Computed values

AlB2P2As(11-20) slab (P3m1), t_film = 10.0 Å / r²SCAN / DOS near EF (about ±0.2 eV) 0.105 states/eV per atom
Al2Pt2CoTi (Amm2), Ta incorporated on the Ti sublattice (Ta(Ti)), 1/6 substitution / PBE / DOS near EF (about ±0.4 eV) 0.677 states/eV per atom / electron spin polarization in an energy window around EF 3.10 % / maximum atom-resolved spin moment 0.410 μ_B